DFT results

α-cristobalite SiO2(101) surface with 4.9 single silanol groups per nm², band of the C-H stretch of CH2 bonded to C and N (the higher in wavenumber of 2 such; 7 modes per cell) at the reacting site after the step O-H* + Hf(NEt2)4 → O-Hf(NEt2)3* + HNEt2, computational cell 1.6 nm² in area; rev-vdW-DF2 (remark: such values missed their lab check in r2SCAN+rVV10; the product may have lower forms); intensity-weighted mean harmonic frequency 2889 cm-1